1. tetragonal Al2MoO6 in P4_2/mnm, no. 136: GW (G0W0@r2SCAN) calculated band gap 2.49 eV
2. tetragonal Y2CuIn8 in P4/mmm, no. 123: DFT (r2SCAN) interband ε2 (0.5 eV) 112, interband ε2 (0.75 eV) 67, interband ε2 (1 eV) 44, interband ε2 (1.25 eV) 34, interband ε2 (1.5 eV) 34, interband ε2 (2 eV) 27
3. cubic Ba2ZnTeO6 in Fm-3m, no. 225: DFT (r2SCAN) elastic constant (C11) 173 GPa, elastic constant (C12) 112 GPa, elastic constant (C44) 94.0 GPa
4. tetragonal TaNb2O6 in P4_2/mnm, no. 136: DFT (r2SCAN) interband ε2 (3 eV) 0.41, interband ε2 (5 eV) 5.1
5. ScNiCuSn in F-43m: DFT (r2SCAN) states at the Fermi level per eV per atom of its element (Sc 3d) 0.58, states at the Fermi level per eV per atom of its element (Ni 3d) 0.42, states at the Fermi level per eV per atom of its element (Cu 3d) 0.091, states at the Fermi level per eV per atom of its element (Sn 5s) 0.015, states at the Fermi level per eV per atom of its element (Sn 5p) 0.21
6. monoclinic Ba2CuMoO6 in C2, no. 5: r2SCAN+U nearest neighbours (Mo–O) 1.87 Å, nearest neighbours (Cu–O) 1.96 Å, nearest neighbours (Ba–O) 2.69 Å
7. orthorhombic Y6MgRu2 in Immm, no. 71: DFT (r2SCAN) shear modulus 27.0 GPa, Young's modulus 70.1 GPa, Poisson ratio 0.30, density 5.28 g/cm³, hydrostatic bulk modulus 57.8 GPa, universal anisotropy index 0.06
8. Rb4At3Br in Cmmm: hybrid DFT (HSE06) calculated least direct gap 3.97 eV, calculated band gap with spin-orbit coupling 3.12 eV, calculated least direct gap with spin-orbit coupling 3.12 eV
9. monoclinic Cs2Ca2US6 in C2/m, no. 12: r2SCAN+rVV10 mean Bader charge (Cs) 0.82 e, mean Bader charge (Ca) 1.51 e, mean Bader charge (U) 2.21 e, mean Bader charge (S) -1.15 e
10. tetragonal CaLaTe2 in P4/mmm, no. 123: r2SCAN+rVV10 plasma frequency 3.82 eV, rms Fermi velocity 7.11 ×10⁵ m/s, resistivity times mean free path 24.3 ×10⁻¹⁶ Ω m², lowest plasma frequency 3.76 eV, highest plasma frequency 3.85 eV, resistivity times mean free path along best axis 23.9 ×10⁻¹⁶ Ω m²
11. CsScV2S7 in C2: DFT (r2SCAN) r2SCAN gap without the coupling 1.55 eV
12. orthorhombic TiNb4Sn in Cmmm, no. 65: DFT (r2SCAN) electrons per atom (filled shells, Sn 5p) 3.0, band centre from the Fermi level (filled shells, Sn 5p) -3.21 eV